Simulation summary

Y3Ge4 [No. 63] / DFT-r2SCAN / E_p,mid/E_p,max of the three principal plasma energies 0.95 / integrated solar absorptance A_sol of an optically flat surface 47 % / visible light transmission (VLT) at 10 nm film thickness 24 % / −ε_1/ε_2 at 633 nm 0.00 / spectral reflectance at 633 nm 54 % / 633 nm reflectivity contrast between light polarizations 9 points